When an F atom (in C5HF6O2; bonded to C; F-C 1.35 Å; one of 3 alike) of reacted hexafluoroacetylacetone (enol) (split into C5HF6O2 (on Ga and O) and H (on O)) on clean β-Ga2O3(010) surface (coverage = 0.73/nm2) is calculated with HSE06 ΔSCF on r2SCAN+rVV10 geometries (remark: not checked against measurements; the surface is metastable, as it has a lower form; other products may be lower), the core-level F 1s binding-energy shift (relative to F bonded to C in gaseous Hhfac, F-C 1.35 Å) is -1.16 eV.
We ran ωB97X-D3(BJ) on the W(CH3)F5···Ga(CH3)2F product complex formed by gas-phase ligand exchange between WF6 and Ga(CH3)3 (S = 0) and found that its Ga-F distance (bond that the reaction forms) is 1.97 Å and its Ga-F Mayer bond order (bond that the reaction forms) is 0.41.
When hexafluorobutadiene adsorbed on fluorinated rutile TiO2(110), with 5.2 terminal F and 5.2 bridging F per nm² (associative (non-dissociative) adsorption at 0.87 nm⁻²) is calculated with rev-vdW-DF2//r2SCAN+rVV10 (remark: not checked against measurements; the gap nearly closes, so it's sensitive to the cell and method; depends on the slab's thickness; the surface is metastable, as it has a lower form), the adsorption energy (negative if bound) is -0.39 eV.
When H interstitial defect in a low-density amorphous InGaZnO4 network (4.75 g cm⁻³) (168-atom model no. 7) is calculated with DFT-HSE06 (remark: a learned potential made the glass; the activation energy is too high, to judge by measurements), the long-range migration barrier from the deepest site (charge +1) is 1.39 eV.
When an ordered monolayer of the phosphonic acid C7H9O3P (R-PO(OH)2 → RPO3H* + H*, R = benzyl, H* on a surface anion) on bare (-111)-oriented monoclinic HfO2 surface (4.58 × 10¹⁴ molecules/cm², 2 per cell) is calculated with optB88-vdW on rev-vdW-DF2 geometries (remark: not checked against measurements; a proton has passed between the heads, so the equation gives their average form), the reaction energy per molecule (from the uncoated surface and the gas, negative if favourable) is -3.23 eV.
When the band of the Si-O stretch of OH bonded to Si (mixed with the motion of the slab's own bonds; the lower in wavenumber of 2 such; one mode per cell) at the reacting site before the step Hf-O-H* + SiMe3(NMe2) → Hf-O-SiMe3* + HNMe2 (earlier: HfCl4 binds at O-H and loses Cl as HCl, then H2O replaces the grafted group's Cl with OH, releasing HCl (three times)) on Q³ α-cristobalite SiO2(101) surface (4.9 SiOH nm⁻²) (lateral cell size 1.6 nm²) is calculated with r2SCAN+rVV10 (remark: such values missed their lab check in r2SCAN+rVV10), the harmonic wavenumber is 909 cm-1 and the harmonic wavenumber with D in place of H is 918 cm-1.
We ran a mean-field microkinetic model on r2SCAN+rVV10//rev-vdW-DF2 (worse than guessing on published processes) on thermal atomic layer deposition of CoSi2 from Co(CO)3(NO), followed by SiCl4 and then H2, on the Si-terminated CoSi2(111) surface (doses: 10 Pa for 2 s then 100 Pa for 10 s then 100 Pa for 10 s, with 5 s purges) (remark: this model missed its lab check; the model has no sink for the precursor's carbon, so any that stays limits growth; saturation is unsure, as dense layers rebuild the surface; no growth of CoSi2, with solid Si3N4 favoured; that may be false, as this functional puts deposition too far uphill; not yet steady) and found that its net Si growth per cycle (300 °C) is 0.00 atoms/nm².
When the aqueous Sn(OH)2F-OSn(OH)3 + H2O2 reaction (Sn–O cleaved, etchant O–O bond preserved, SnO2 cluster model) (1 M etchant, 3 more waters treated explicitly, bond from the metal to the incoming group forms first) is calculated with ωB97M-V/C-PCM//B3LYP-D4 (remark: this method missed its lab check; includes the metal's uptake of water; the metal may hold too few waters; forms with a further bridge, which can be much lower, were left out), the Gibbs energy of the product complex relative to the separated reactants (25 °C) is -61.0 kJ/mol.